Computed values

BEEF-vdW gives lithium substituting for tin (site 1 of 7) in CdSn$_{7}$O$_{8}$ in #99 (1/14 substitution) a DOS near E$_{F}$ (about ±0.4 eV) of 0.152 states/eV per atom.